Calculated properties

| Formula | Case | Functional | Remark | Hf-177 isotropic HFCC [MHz] | ¹⁷⁷Hf anisotropic hyperfine parameter b (A∥ = a + 2b) [MHz] |
|---|---|---|---|---|---|
| m-hafnium dioxide | substitutional Nb impurity at the Hf site next to a substitutional S impurity at the O site, charge -1, spin 1, on the O site with 3 Hf at a mean 2.08 Å, about C1 symmetry, nucleus: Hf with 6 O at 2.03 to 2.26 Å and 1 S at 2.53 Å, 3.48 Å from the atom with the most spin | DD-PBE0 on HSE06 geometries | hardly checked against measurements for such a metal; the isotropic part lacks core polarization | 14.0 | 0.43 |